## complex of hydrogen with silicon-site boron close to where SiO$_2$ meets (001)-oriented Si, 0.6 Å into the Si from interface 1
HSE06 hybrid DFT results
remark: one site in one model; a metastable level; this method missed its lab check
E$_t$ − E$_v$ (-1/-2), Si: 1.04 eV

## an O vacancy near the interface of amorphous SiO2 on amorphous InGaZnO4 (model 2), 0.5 Å into the amorphous InGaZnO4 from interface 1
HISS results
remark: one site in one model; one charge is only metastable; includes a wider rearrangement of the stack; the carrier is trapped on other atoms nearby; the same calculation in HSE06 missed its lab check
thermodynamic transition level ε(0/-1) relative to the valence band maximum of amorphous InGaZnO$_4$: 5.07 eV

## reactant complex (RC) of the protolysis SiCl(CH$_3$)(OH)$_2$(g) + H$_2$O(g) → SiCl(OH)$_3$(g) + CH$_4$(g), singlet
r2SCAN-D4//ωB97X-D3(BJ) results
remark: not checked against measurements
relative enthalpy at 298 K (vs. separated reactants): -29.8 kJ mol⁻¹

## 3C-SiC, gallium replacing silicon, net spin 1 μB at charge 0 and 0 μB at charge -1
DD-r2SCAN results
remark: such barriers missed their lab check, and real ones can be far lower
classical electron-capture energy barrier from the crossing of the configuration-coordinate curves, initial charge 0: 1.27 eV

## Q³ α-cristobalite SiO$_2$(101) surface (4.9 SiOH nm⁻²), band of the O-H stretch of weakly hydrogen-bonded OH bonded to Si (2 modes per cell) at the reacting site before the step O-SiMe3* + [AlMe2(OiPr)]2 → O-Al2Me3(OiPr)2* + SiMe4 (earlier: SiMe3(NMe2) binds at O-H and loses NMe2 as HNMe2), 1.6 nm² cell
rev-vdW-DF2 results
average interatomic distance in the bonds that stretch: 0.976 Å

## AlN(10-10), with one NH2 on each top Al and one H on each top N, band of the torsion of CH3 bonded to N (mixed with the skeletal bend at Hf bonded to five N; rock of CH3 bonded to N; one mode per cell) at the reacting site after the step N-H* + Hf(NMe2)4 → N-Hf(NMe2)3* + HNMe2, 0.9 nm² cell
rev-vdW-DF2 results
remark: not checked against measurements; the product may have lower forms; less sure, as it couples to atoms that were held
out-of-plane IR intensity per cell: 2.5 km/mol

## tetragonal SrTiO3 in I4/mcm, Pt on Ti's site, net spin 1 μB at charge +1 and 0 μB at charge 0
DD-r2SCAN results
remark: depends on the cell's size; may include a distortion of the host itself; such values missed their lab check
vertical emission energy for recombination of a conduction band electron with the defect in charge state +1: 2.14 eV
vertical optical transition energy for hole ionization at q = +1: 1.61 eV

## interstitial H near the a-Al$_2$O$_3$/a-Si$_3$N$_4$ interface, 0.5 Å into the amorphous Al2O3 from interface 2, bonded to 1 O at charge +1, bonded to 2 Al at charge -1
HSE06 hybrid DFT results
remark: one site in one model; the H stays a proton, with its electrons on the stack's own atoms; this method missed its lab check
isotropic Al-27 hyperfine coupling constant of the atom with the largest spin density, charge state 0: 1000.0 MHz

## ordered Mg$_{0.75}$Cd$_{0.25}$Te in P$\bar{4}$3m, no. 215, antimony replacing magnesium, an ordered alloy
HSE06 hybrid DFT results
photoluminescence linewidth at 300 K for recombination of a valence-band hole with the defect in charge state 0: 0.49 eV

## clean rhenium (0001) surface, ordered monolayer of the carboxylic acid C9H18O2 (R-COOH → RCOO* + ½ H2, R = octyl), 5.08 molecules per nm², 1 per cell
r2SCAN+rVV10 on rev-vdW-DF2 geometries results
remark: this kind of calculation missed its lab check; such changes were mostly too negative
work function shift ΔΦ on coating: -1.92 eV

## NbBr5 adsorbed on Si-terminated NbSi2(10-12) precovered with 6.5 Br per nm², 1.53 nm² cell
optB88-vdW//rev-vdW-DF2 results
remark: the same calculation in rev-vdW-DF2 missed its lab check on clean surfaces; the surface itself rearranges
adsorbate binding energy (negative = attractive): -0.76 eV

## hydroxylated monoclinic ZrO2(-111), with 4.5 bridging OH per nm², C atom (bonded to 3 H and Ga; C-Ga 1.98 Å) of intact adsorbed GaMe3, coverage 0.75 per nm²
r2SCAN+rVV10 results
remark: a bond of the surface opens
C–H bond length: 1.09 Å
height z (z = 0 at the top heavy atom of the adsorbate-free surface): 3.4 Å

## a-In–Ga–Zn–O with cation ratio In:Ga:Zn = 2:1:3, O atom (bonded to 3 Zn; 3.56 Å from the defect) at interstitial H (charge +1; as a hydroxyl; nearest metals Zn at 2.2 Å, Zn at 2.4 Å, Zn at 2.4 Å, Zn at 2.5 Å and Zn at 3.2 Å)
HSE06 on r2SCAN geometries results
remark: such values missed their lab check; a learned potential made the glass; includes a lasting rearrangement of the glass
¹⁷O quadrupole coupling constant (C_Q): 4.82 MHz

## bond scission of adsorbed CHCHCHCHCHCH that gives CHCHCHCHCHC* and H* on platinum (111)
optB88-vdW//rev-vdW-DF2 results
remark: the same calculation in rev-vdW-DF2 missed its lab check
forward activation barrier from the adsorbed reactant: 0.82 eV

## N dangling bond backed by two Ga and one Al, with the N replaced by S, near the SiO$_2$/polar Al$_{0.25}$Ga$_{0.75}$N interfaces, 1.1 Å into the Al0.25Ga0.75N from interface 2, the N face, (000-1), of Al0.25Ga0.75N against SiO2
r2SCAN meta-GGA results
remark: one site in one model; not checked against measurements
passivation reaction energy (negative if exothermic) exchanging atoms with orthorhombic S8 and N2 molecules (Fermi level at mid-gap of Al0.25Ga0.75N): -1.21 eV

## ($\bar{1}$11) HfF$_4$, reaction Hf* + 4 F* + 2 Sn(acac)2(g) → Hf vacancy + HfF2(acac)2(g) + 2 SnF(acac)(g) at a top Hf atom (originally bonded to 6 F), 1.78 nm² cell
HSE06-D3(BJ)//r2SCAN+rVV10 results
remark: r2SCAN+rVV10 missed its lab check on which materials etch
energy change of the overall reaction per etched atom: 1.78 eV

## β-Si$_3$N$_4$(0001) with surface densities of 6.0 nm⁻² for NH$_2$ and 6.0 nm⁻² for NH, band of the scissor of NH2 bonded to Si (mixed with the scissor of NH2 bonded to Hf and Si; one mode per cell) at the reacting site after the step N-H* + N-HfCl3* → (N)2HfCl2* + HCl (earlier: HfCl4 binds at N-H and loses Cl as HCl), 1.5 nm² cell
rev-vdW-DF2 results
remark: not checked against measurements; the product may have lower forms
out-of-plane IR intensity per cell: 3.4 km/mol

## the first transition state in the aqueous cleavage of the Ge-O bond of Ge(OGeH3)2(OH)-OGeH3 (a cluster model of GeO2) by HF2⁻, 3 further explicit waters, etchant at 1 mol/L, associative path; at this point: Ge-F forms
ωB97M-V/SMD//B3LYP-D4 results
Wiberg bond index of the Ge–O bond to the leaving group: 0.79
intrinsic atomic orbital partial charge on the central germanium atom: 1.72 e
partial charge on the leaving oxygen from intrinsic atomic orbital analysis: -0.93 e
Wiberg bond order of the Ge–F bond being formed: 0.13

## diamond-cubic Ge, iron interstitial defect, at the measured lattice, charge +1, spin 3/2, about C3v symmetry, nucleus: Ge with 4 Ge at 2.44 to 2.45 Å, 4.75 Å from the atom with the most spin, mean of 3 alike
HSE06 hybrid DFT results
remark: the isotropic part lacks core polarization
isotropic hyperfine coupling A$_{iso}$ of the ⁷³Ge nucleus: -1.46 MHz
⁷³Ge axial hyperfine parameter b (defined by A∥ = a + 2b): -0.14 MHz

## AlP (F-43m) with Be on 1.56% of the Al sites (3.8×10²⁰ cm⁻³), periodic array of neutral dopants, at the undoped r2SCAN lattice, no spin-orbit coupling
LAK on r2SCAN geometries results
remark: not checked against measurements
rms hole–defect scattering matrix element of the dopant multiplied by supercell volume Ω, for q = 0.50 Å⁻¹ at 0.12 eV from the valence band maximum: 32 eV Å³

## a shorted capacitor of polar (Pca21) Hf0.5Zr0.5O2 (111) between Ru(0001) electrodes, 6 cation planes thick, ordered alloy, hcp Ru strained to fit the film, abrupt single-domain model, polarization counted from cubic fluorite, with Pt in place of the metal of the electrode's first plane at its top interface, polarized toward the top interface, planes counted from the interface that the polarization points away from
r2SCAN+rVV10 results
remark: not checked against measurements
DOS at the Fermi level in cation layer 1: 0.078 per eV per cation
DOS at the Fermi level in cation layer 2: 0.0044 per eV per cation
DOS at the Fermi level in cation layer 3: 0.00021 per eV per cation
DOS at the Fermi level in cation layer 4: 0.00017 per eV per cation
DOS at the Fermi level in cation layer 5: 0.0027 per eV per cation
DOS at the Fermi level in cation layer 6: 0.044 per eV per cation

## gas-phase ion-pair formation e⁻ + NbF4(NHMe) → NbF3(NHMe)⁺ + F⁻ + e⁻
CCSD(T)//ωB97X-D3(BJ) results
remark: not checked against measurements
thermochemical threshold at 0 K: 9.21 eV

## a-Ga-Zn-O (cation ratio Ga:Zn = 2:1), O atom (bonded to 3 Ga; 3.89 Å from the defect) at an O vacancy holding one H (charge +1; as H on metal; the missing O was bonded to 2 Ga and 1 Zn; nearest metals Ga at 1.7 Å, Zn at 1.8 Å, Ga at 3.0 Å, Zn at 3.3 Å and Ga at 3.5 Å)
r2SCAN meta-GGA results
remark: such values missed their lab check; a learned potential made the glass
¹⁷O quadrupole coupling constant (C_Q): 5.10 MHz
η$_Q$: 0.64

## heavily beryllium-doped GaAlAs$_2$ (P-4m2) with 12.5% aluminum-site substitution (1.4×10²¹ cm⁻³), ordered alloy, periodic array of neutral dopants, at the undoped r2SCAN lattice, no spin-orbit coupling
LAK on r2SCAN geometries results
remark: the same calculation in HSE06 missed its lab check
calculated shift in bandgap energy from the undoped to the doped crystal (host-like band edges): -0.071 eV

## aqueous cleavage of the Si-C bond of SiF3-CH=CH2 (a cluster model of a low-k film, as made or after a plasma) by water, 3 further explicit waters, in pure water, associative path
ωB97M-V/SMD//B3LYP-D4 results
remark: this method missed its lab check
relative electronic energy of the product complex (separated reactants set to zero): -114.2 kJ mol⁻¹

## diamond cubic Si in Fd-3m, S on Si's site, neutral
r2SCAN meta-GGA results
remark: rough, as its electronic state depends on the k-points; sensitive to a small gap between the defect's levels
on-site force constant of S along the softest direction: 4.0 eV/Å²
middle eigenvalue of the on-site force-constant matrix of S: 4.0 eV/Å²
on-site IFC of S (stiffest axis): 6.5 eV/Å²

## Cu$_2$O in Pn$\bar{3}$m, no. 224, nitrogen replacing oxygen adjacent to a hydrogen interstitial defect, charge 0, Cs symmetry, local vibrational mode: the 3rd highest of 5, a bend or wag of H across its bond to N
r2SCAN meta-GGA results
remark: the structure may be metastable in r2SCAN
harmonic ¹⁴N → ¹⁵N isotope shift for the defect N atom: -8.7 cm-1

## N on O's site with added H near the interface of amorphous SiO2 on β-Ga2O3(-201), 3.1 Å into the β-Ga2O3 from interface 1
r2SCAN meta-GGA results
remark: one site in one model; not checked against measurements
passivation reaction energy (negative if exothermic) exchanging atoms with H2 molecules (Fermi level at mid-gap of β-Ga2O3): -1.45 eV

## interstitial K near the interface of HfO2/SiO2 on Si(001) (model 2), 3.2 Å into the amorphous SiO2 from interface 4, the lower (001) face of Si against SiO2, bonded to 5 O at charge +1
r2SCAN meta-GGA results
remark: one site in one model; shallow levels aren't counted
stable charge q for E$_V$ ≤ E$_F$ ≤ E$_C$ of Si: 1 e

## Ir(100): cyclo[C(O)CCHCHCHCH]* → cyclo[CCCHCHCHCH]* + O*
harmonic transition-state theory on RPBE//rev-vdW-DF2 results
base-10 logarithm of the forward reaction rate constant in s⁻¹ at 200 °C: 3.9
base-10 logarithm of the forward reaction rate constant in s⁻¹ at 300 °C: 5.7
base-10 logarithm of the forward reaction rate constant in s⁻¹ at 400 °C: 7.0
log10(k$_{rev}$/s⁻¹) at 300 °C, per site at unit coverages: 0.0

## HfZrO4 in Pc, N on O's site next to Y on Zr's site, polar orthorhombic phase, Hf and Zr in alternate (001) planes, charge +3, spin 1/2, on the O site with 1 Hf and 2 Zr at a mean 2.11 Å, about C1 symmetry, nucleus: O with 1 N at 1.35 Å, 1 Zr at 2.24 Å, 1 Hf at 2.30 Å and 1 Y at 2.45 Å, 1.35 Å from the atom with the most spin
r2SCAN on HSE06 geometries results
remark: in a test radical the isotropic part was over 25% off the all-electron value
¹⁷O Fermi contact term: -22.7 MHz
uniaxial hyperfine constant b of the oxygen-17 nucleus (A∥ = a + 2b): -24.4 MHz

## tungsten vacancy near the interface of amorphous HfO$_2$ on monolayer WSe$_2$, 3.2 Å into the monolayer WSe2 from interface 1, at a site bonded to 6 Se, Fermi level at the VBM of monolayer WSe2, against bcc W
HSE06+D3(BJ) results
remark: one site in one model; the carrier is trapped on other atoms nearby; the defect moves or rebonds away from this site; a hybrid's energy for a metal is a doubtful reference; not checked against measurements
formation energy of the +1 charge state: 4.92 eV
formation energy of the 0 charge state: 5.68 eV